CsHS (space group I4/m), (101) surface, 6.0 Å film | PET-OMAD-S (machine-learned potential) | surface energy 0.14 J m-2
Nb₂WMo (space group P4/mmm) | GGA-PBEsol | mean atomic volume 16.4 Å³ per atom
SrNi2Si (space group Pmmn), (100) surface, 7.9 Å film | HSE12s (remark: doubtful: it includes the strain energy of another functional's geometry) | surface energy 1.31 J m-2
BaRa₃Te₄ (space group Pm-3m) | GGA-PBEsol | bulk elastic modulus 31 GPa
vacancy-ordered double perovskite rubidium hexabromopalladate(1 1 0), 7.3 Å slab | r2SCAN+D3(BJ)-ATM | IP 6.75 eV
Zr₂Mo₂C₃ (space group R3m), neutral molybdenum vacancy (VMo) (3-fold site), 28-atom host supercell | GGA-PBEsol | average DOS within approximately ±0.4 eV of the Fermi level 0.492 states/eV per atom
manganese(II) fluorosulfate (space group P-3) | HSE06 hybrid DFT | calculated largest Eg near the Fermi energy 6.135 eV | calculated HOMO-LUMO energy gap ΔEHL 6.135 eV | maximum spin magnetic moment on a single atom 4.473 Bohr magnetons
ZrMoO₄(1 0 0) (space group Cmmm), 10.0 Å slab | HSE06 hybrid DFT (remark: doubtful: it includes the strain energy of another functional's geometry) | surface energy 1.09 J m-2
Zn₅S₂SeTe₂ (space group R3m) | Stillinger-Weber (force field) | second-order elastic constant C44 27.28 GPa | Poisson's ratio from the Hill-averaged bulk and shear moduli 0.335 | longitudinal sound velocity vl (polycrystalline) 5.324 km s⁻¹ | polycrystalline transverse sound velocity 2.652 km s⁻¹ | Debye temperature from elastic wave velocities 307.4 K
MgPdGa (space group I4mm), (100) surface, 8.1 Å film | GGA-PBEsol | surface energy 1.39 J m-2
lutetium orthovanadate (space group Cmcm), titanium on the vanadium site (Ti_{V}), substituted fraction x = 1/6 | r2SCAN meta-GGA | net μ_spin per cell 1 Bohr magnetons | maximum spin magnetic moment on a single atom 0.277 Bohr magnetons
Sc₂Au₄ZnGa(11-20) (space group R-3m), 11.5 Å slab | HISS | calculated energy band gap 0.00 eV